Computed values

ordered W0.5Mo0.5Te2 (space group Cmm2, No. 35), freestanding sheet, 2 layers by rVV10 (remark: doubtful) => harmonic mean of the directional hole effective masses 0.546 m0
ordered Hf0.5Zr1.5S3 (space group C2/m, No. 12), (010) surface plane, 21.3 Å film by optB88-vdW (remark: doubtful: it includes the strain energy of another functional's geometry) => surface energy γ 0.88 J/m2
Ta3Ir5 (space group Cmmm, No. 65), nickel-for-iridium substitution (site 1 of 3), 1 in 20 by HISS => DOS within ~0.4 eV of EF 0.465 states/eV per atom
Zr3NbS8 (space group R-3m, No. 166), freestanding sheet, 1 layer by r2SCAN+rVV10 => DOS within ~0.2 eV of EF 0.428 states/eV per atom